With DFT-LDA, we obtain for CdSn2Se3 (space group P-3m1) a calculated band gap of 0.00 eV.

With SevenNet-l3i5 (machine-learned potential), we obtain for Si5CGe4 (space group R3m) (-1% uniaxial deformation along [0001]) (remark: without LO-TO splitting) a maximum zone-center phonon frequency (no LO-TO splitting) of 678 cm^-1.

Calculations on Al2Ga3N3O3 (space group Pmm2) with r²SCAN yield an ε_s of 8.6.

Calculations on AuSn2Sb (space group R-3m) (+3% biaxial strain in (0001), no Poisson relaxation) with r²SCAN yield a lowest optical phonon frequency at Γ (imaginary shown as negative) of 55.25 cm^-1.

Calculations on ZrAg2In (space group F-43m) with SCAN yield a formation energy of -0.14 eV/atom.

Calculations on RbNaLiP (space group R3m) with PET-OMat-S (machine-learned potential) yield an incompressibility of 15 GPa.

With r²SCAN, we obtain for Zr4O2SbS (space group P-6m2) a DOS within ~0.2 eV of E_F of 0.483 states/eV per atom.

With r²SCAN, we obtain for RaAu2F6 (space group Immm) a DOS within ~0.2 eV of E_F of 0.169 states/eV per atom.

Calculations on zinc-blende AlP (+1% uniaxial deformation along [110]) with GGA-PBEsol yield a ΔE vs. the undeformed cell of 0.772 meV per atom and a σ (uniaxial, tension positive) of 1.202 GPa.

With PET-OMat-S+D3(BJ) (machine-learned potential), we obtain for ZrS3 (space group P21/m) (-1% uniaxial strain along [100]) a volume per atom of 20.0 Å^3/atom.

With DFT-LDA, we obtain for Pd3PtTe4 (space group C2/m) (remark: doubtful: it includes the strain energy of another functional's geometry) a ΔH_mix relative to PdTe (P63/mmc) and PtTe (P63/mmc) of -4.236 meV per atom.

With HSE, we obtain for Y2Si (space group R-3m) a lowest optical phonon frequency at Γ (imaginary shown as negative) of 132.9 cm^-1.